Calculated properties

Calculations on the Ca_Al–Zr_Al center in alpha-Al2O3 (charge +1, spin 1/2, about C1 symmetry, nucleus: O with 4 Al at 1.86 to 1.98 Å, 2.61 Å from the atom with the most spin) with DD-PBE0 on HSE06 geometries yield a Fermi contact hyperfine coupling a_iso of ¹⁷O of -3.27 MHz, a uniaxial hyperfine constant b of the oxygen-17 nucleus (A∥ = a + 2b) of -3.72 MHz, a CQ(¹⁷O) of 2.24 MHz and a spin density integrated over the atom's Voronoi cell of 0.019 electrons. With r2SCAN on HSE06 geometries, we obtain for Lu on Hf's site next to interstitial Li in monoclinic HfO2 (P21/c) (charge +1, spin 1/2, about C1 symmetry, nucleus: O with 3 Hf at 2.05 to 2.15 Å, 2.7 Å from the atom with the most spin) (remark: in a test radical the isotropic part was over 25% off the all-electron value) a Fermi contact hyperfine coupling a_iso of ¹⁷O of -9.31 MHz and a uniaxial hyperfine constant b of the oxygen-17 nucleus (A∥ = a + 2b) of -9.90 MHz. Calculations on S on O's site next to interstitial O in alpha-quartz SiO2 (P3221) (charge +1, spin 1/2, about C1 symmetry, nucleus: O with 2 Si at 1.62 Å, 3.07 Å from the atom with the most spin) with r2SCAN on HSE06 geometries (remark: in a test radical the isotropic part was over 25% off the all-electron value) yield a Fermi contact hyperfine coupling a_iso of ¹⁷O of -15.1 MHz and a uniaxial hyperfine constant b of the oxygen-17 nucleus (A∥ = a + 2b) of -3.71 MHz. With r2SCAN on HSE06 geometries, we obtain for Ca on Ga's site next to In on Ga's site in β-Ga2O3 (C2/m) (charge 0, spin 1/2, on the Ga site with 6 O at a mean 2.00 Å and the Ga site with 6 O at a mean 2.00 Å, about C1 symmetry, nucleus: O with 3 Ga at 1.86 to 1.95 Å, 2.76 Å from the atom with the most spin) (remark: in a test radical the isotropic part was over 25% off the all-electron value) a Fermi contact hyperfine coupling a_iso of ¹⁷O of -9.70 MHz and a uniaxial hyperfine constant b of the oxygen-17 nucleus (A∥ = a + 2b) of -10.1 MHz. With DD-PBE0 on HSE06 geometries, we obtain for the Rh_Hf defect in ordered Hf0.5Zr0.5O2 (Pc, No. 7) (polar orthorhombic phase, Hf and Zr in alternate (001) planes, charge +1, spin 1, about C1 symmetry, nucleus: O with 1 Rh at 1.80 Å, 1 Hf at 2.48 Å and 1 Zr at 2.51 Å, 1.8 Å from the atom with the most spin) a Fermi contact hyperfine coupling a_iso of ¹⁷O of -21.3 MHz, a uniaxial hyperfine constant b of the oxygen-17 nucleus (A∥ = a + 2b) of 24.5 MHz, a CQ(¹⁷O) of 2.52 MHz and a spin density integrated over the atom's Voronoi cell of 0.602 electrons. Calculations on the Ge_Zr–Ti_Zr center in monoclinic ZrO2 (P2_1/c, No. 14) (charge +1, spin 1/2, about C1 symmetry, nucleus: O with 1 Ge at 1.88 Å, 2 Zr at 2.26 to 2.77 Å and 1 Ti at 2.44 Å, 2.3 Å from the atom with the most spin) with PBEsol on HSE06 geometries (remark: a lower, rearranged state exists) yield a Fermi contact hyperfine coupling a_iso of ¹⁷O of -37.5 MHz, a uniaxial hyperfine constant b of the oxygen-17 nucleus (A∥ = a + 2b) of -42.8 MHz, a CQ(¹⁷O) of 5.60 MHz and a spin density integrated over the atom's Voronoi cell of 0.280 electrons. With HSE, we obtain for the Al_Y–O_i center in cubic Y2O3 (Ia-3, No. 206) (charge +1, spin 1/2, on the Y site with 6 O at a mean 2.28 Å, about C1 symmetry, nucleus: O with 3 Y at 2.25 to 2.34 Å and 1 O at 2.52 Å, with the most spin) (remark: this charge is never the stable one) a Fermi contact hyperfine coupling a_iso of ¹⁷O of -43.2 MHz, a uniaxial hyperfine constant b of the oxygen-17 nucleus (A∥ = a + 2b) of -117 MHz, a CQ(¹⁷O) of -13.8 MHz, an EFG asymmetry parameter η of 0.06, a spin density integrated over the atom's Voronoi cell of 0.789 electrons and a s-projected spin magnetization within the atom's PAW sphere of 0.011 electrons. With PBEsol on HSE06 geometries, we obtain for Ga on Mg's site next to Sc on Mg's site in MgO (Fm-3m) (charge -1, spin 1/2, about C2v symmetry, nucleus: O with 4 Mg at 1.89 to 2.14 Å and 1 Sc at 2.15 Å, 2.15 Å from the atom with the most spin, mean of 2 alike) (remark: not a gapped ground state in this method) a Fermi contact hyperfine coupling a_iso of ¹⁷O of -0.77 MHz, a uniaxial hyperfine constant b of the oxygen-17 nucleus (A∥ = a + 2b) of -2.12 MHz, a CQ(¹⁷O) of 1.98 MHz and a spin density integrated over the atom's Voronoi cell of 0.026 electrons.